La2Sc2O4SeS (space group Amm2)
functional: GGA-PBEsol
remark: doubtful: the cell and its end members may not have kept one structure
mixing energy relative to LaScO2Se and LaScO2S in the Cmcm structure: 2.839 meV/atom